First-principles data

When ScTaP₂ [R3̄m, no. 166] is calculated with r2SCAN, the DOS within ~0.2 eV of EF is 0.348 states/eV per atom and the Fermi velocity averaged over the Fermi surface is 5.493 10⁵ m/s.
We ran LDA on Ta₂VSiC₄ [P3m1, no. 156] (on the lattice of Ta2NbSiC4) and found that its DOS within ~0.2 eV of EF is 0.595 states/eV per atom.
We ran LDA on Hf₃S₂ [I4/mmm, no. 139] and found that its DOS within ~0.2 eV of EF is 0.342 states/eV per atom.
When VMo2 [Cmcm] is calculated with PBEsol, the DOS within ~0.2 eV of EF is 0.557 states/eV per atom, the GH is 107.4 GPa, the aggregate Young's modulus Y (VRH) is 282.6 GPa, the polarization-averaged intraband plasma energy is 7.270 eV, the direction-averaged ρλ is 6.945 10⁻¹⁶ Ω m² and the Poisson's ratio (Voigt–Reuss–Hill average) is 0.316.
When V₆ZnAu [Pm3̄, no. 200] is calculated with r2SCAN, the DOS within ~0.2 eV of EF is 1.112 states/eV per atom, the spin polarization P close to the Fermi level is 29.12 % and the highest spin magnetic moment among all atomic sites is 0.439 μB.
When Cu5Mg [R32] is calculated with HSE06, the DOS within ~0.2 eV of EF is 0.242 states/eV per atom.
We ran HSE06 on Au3SnSb2 [I4/mmm] and found that its DOS within ~0.2 eV of EF is 0.335 states/eV per atom.
We ran WC on V4InZnC2 [P-6m2] and found that its DOS within ~0.2 eV of EF is 0.484 states/eV per atom.
When PdCuO₂ [R3̄m, no. 166] is calculated with LDA, the DOS within ~0.2 eV of EF is 0.783 states/eV per atom, the Fermi velocity averaged over the Fermi surface is 3.074 10⁵ m/s, the GH is 53.91 GPa, the aggregate Young's modulus Y (VRH) is 148.4 GPa, the C11 is 224.1 GPa and the C12 is 138.0 GPa.
When CdZr₃N₄ [I4/mmm, no. 139] is calculated with HSE06, the DOS within ~0.2 eV of EF is 0.215 states/eV per atom.
When HfIn₂Ga [I4̄m2, no. 119] (on the lattice of HfIn2Al) is calculated with r2SCAN, the DOS within ~0.2 eV of EF is 0.307 states/eV per atom and the Fermi velocity averaged over the Fermi surface is 7.412 10⁵ m/s.
When ZrTa₂C₂ [Immm, no. 71] is calculated with SG4, the DOS within ~0.2 eV of EF is 0.316 states/eV per atom.
When TaV₂W₃C₃ [P3m1, no. 156] (on the lattice of TaNb2W3C3) is calculated with HSEsol, the DOS within ~0.2 eV of EF is 0.348 states/eV per atom.
When FeCo₅ [P6̄2m, no. 189] is calculated with r2SCAN, the DOS within ~0.2 eV of EF is 1.032 states/eV per atom, the spin polarization P close to the Fermi level is -76.09 % and the highest spin magnetic moment among all atomic sites is 2.851 μB.
When CaInAuAl [Cmc2₁, no. 36] is calculated with rev-vdW-DF2, the DOS within ~0.2 eV of EF is 0.345 states/eV per atom.
We ran r2SCAN on Cu₂Au [Immm, no. 71] (on the lattice of Pd2Au) and found that its DOS within ~0.2 eV of EF is 0.297 states/eV per atom, its Fermi velocity averaged over the Fermi surface is 9.977 10⁵ m/s, its polarization-averaged intraband plasma energy is 7.562 eV and its direction-averaged ρλ is 9.599 10⁻¹⁶ Ω m².
We ran WC+SOC on damiaoite (PtIn₂) (+2.25% uniaxial strain along [110]) and found that its DOS within ~0.2 eV of EF is 0.392 states/eV per atom and its Fermi velocity averaged over the Fermi surface is 10.73 10⁵ m/s.
When SrTiSb [I4/mmm, no. 139] is calculated with LDA, the DOS within ~0.2 eV of EF is 1.190 states/eV per atom.
When Hf₃TaAl₂C₂ [P3m1, no. 156] is calculated with r2SCAN, the DOS within ~0.2 eV of EF is 0.318 states/eV per atom.
When ordered YGa₀.₅Al₀.₅ [Fm3̄m, no. 225] is calculated with AM05+SOC, the DOS within ~0.2 eV of EF is 0.434 states/eV per atom.
When Ca₃Al₄Zn₂ [P6̄2m, no. 189] (on the lattice of Ca3Al4Sn2) is calculated with HSE06 (remark: doubtful), the DOS within ~0.2 eV of EF is 0.358 states/eV per atom.
We ran HSE06 on HfZn₃ [P6₃/mmc, no. 194] and found that its DOS within ~0.2 eV of EF is 0.362 states/eV per atom.
When Hf2CB [I41/amd] (on the lattice of Hf2CN) is calculated with LDA, the DOS within ~0.2 eV of EF is 0.292 states/eV per atom.
When zirconium monosulfide [P4/nmm, no. 129] is calculated with HSE12s, the DOS within ~0.2 eV of EF is 0.569 states/eV per atom.
We ran r2SCAN on YAgAs [P6̄m2, no. 187] and found that its DOS within ~0.2 eV of EF is 0.517 states/eV per atom, its Fermi velocity averaged over the Fermi surface is 4.581 10⁵ m/s, its polarization-averaged intraband plasma energy is 3.874 eV, its in-plane Drude plasma frequency is 3.945 eV, its bare c-axis plasma frequency ωp,c is 3.727 eV and its direction-averaged ρλ is 16.09 10⁻¹⁶ Ω m².
When Sr₂Cu₃Ge [R3̄m, no. 166] is calculated with HSE06, the DOS within ~0.2 eV of EF is 0.419 states/eV per atom, the GH is 19.09 GPa, the aggregate Young's modulus Y (VRH) is 50.63 GPa, the C11 is 86.25 GPa, the C12 is 33.28 GPa and the C13 is 35.04 GPa.
We ran HISS on MnFe₂Co₃ [P4/mmm, no. 123] (-1.2% biaxial strain in the (110) plane) and found that its DOS within ~0.2 eV of EF is 0.185 states/eV per atom, its spin polarization P close to the Fermi level is 3.11 %, its highest spin magnetic moment among all atomic sites is 3.821 μB, its elastic strain energy is 3.373 meV per atom and its mean in-plane stress (negative in compression) is -4.225 GPa.
When TaPt₅ [Cmmm, no. 65] is calculated with HSE06, the DOS within ~0.2 eV of EF is 0.545 states/eV per atom.
When Ca₄AuCu [I422, no. 97] is calculated with LDA, the DOS within ~0.2 eV of EF is 0.751 states/eV per atom.
When TiAg₂In [P2/m, no. 10] is calculated with HSE06, the DOS within ~0.2 eV of EF is 0.467 states/eV per atom and the Fermi velocity averaged over the Fermi surface is 4.165 10⁵ m/s.
When V₄InAlC₂ [P6̄m2, no. 187] is calculated with LDA, the DOS within ~0.2 eV of EF is 0.610 states/eV per atom.
We ran revTPSS on Mo₂CSi [P6₃/mmc, no. 194] (on the lattice of Ti2CSi) and found that its DOS within ~0.2 eV of EF is 0.634 states/eV per atom.